According to r2SCAN, NiAl (CsCl prototype), Σ5 (210)[001] symmetric tilt GB, W on Ni site (segregation site: most open Ni, boundary area per solute atom = 0.73 nm²) (remark: not checked against measurements) has a solute segregation energy, referenced to a substitutional site in bulk NiAl (negative values favour segregation) of -0.12 eV.

According to harmonic transition-state theory on optB88-vdW//rev-vdW-DF2, cleavage of SiH₂Cl₂* into SiH₂Cl* + Cl* on a Mo₃Si(110) slab terminated by Si and pre-covered by 3.0 CO per nm² (simulation cell of 1.35 nm² in the surface plane) (remark: the same calculation in rev-vdW-DF2 missed its lab check on clean surfaces' barriers; an adsorbed state may be short-lived; it may split as it lands) has a log10 of the forward rate coefficient in s⁻¹ at 200 °C of 8.9, a log10 of the forward rate coefficient in s⁻¹ at 300 °C of 9.6 and a log10 of the forward rate coefficient in s⁻¹ at 400 °C of 10.0.

According to HSE06, oxygen vacancy near the HfO₂/GaN(0001) interface (a-HfO₂/GaN(0001̄) N-face, interface 2, 2.1 Å into the a-HfO₂, site bonded to 3 Hf) (remark: one site in one model; this method missed its lab check) has a Fermi-contact term A_iso for Hf-177, atom of highest spin density, q = +1 of 202.8 MHz.

According to TASK on r2SCAN+rVV10 geometries, a shorted capacitor of polar (Pca21) Hf0.5Zr0.5O2 (111) between Rh(111) electrodes (6 cation planes thick, ordered alloy, fcc Rh strained to fit the film, abrupt single-domain model, polarization counted from cubic fluorite, with 1/2 H added for each outermost cation at its top interface) (remark: not checked against measurements) has a ΦBn(P↑) − ΦBn(P↓), averaged over both interfaces of -0.07 eV.